Simulation summary

r2SCAN predicts that tetragonal Ta2S5 in I4/mmm, tetragonal has an energy of formation of -0.62 eV per atom.
r²SCAN+D3(BJ) predicts that tetragonal ZnSnO2 in P4mm, tetragonal has an energy of formation of -1.26 eV per atom.
SevenNet-l3i5 (machine-learned potential) gives orthorhombic Pb2Si2CGe3 in Cmm2, orthorhombic an energy of formation of 0.41 eV per atom.
PBEsol gives Ta5TiC3N3 in Imm2 an energy of formation of -0.79 eV per atom.